crystal  system  method  remark  log10 of net reaction events per site per second at 150 °C, disregarding competing reactions  log10 of net reaction events per site per second at 250 °C, disregarding competing reactions  log10 of net reaction events per site per second at 350 °C, disregarding competing reactions
clean Mo(110)  reaction [C5H4N]* + Ru(EtCp)2 → EtCp* + [C5H4N]Ru(EtCp)* (Ru(EtCp)2 = bis(ethylcyclopentadienyl)ruthenium) at a full inhibitor layer of pyridine (bound by pyridine → C5H4N* + ½ H2; 4.6 per nm²), 1.54 nm² supercell, gas pressure 10 Pa  transition-state theory on rev-vdW-DF2//r2SCAN+rVV10  not checked against measurements; from a constrained structure, not a true saddle; the final products' energy is unknown; with estimated vibrations  -64.6  -52.6  -44.3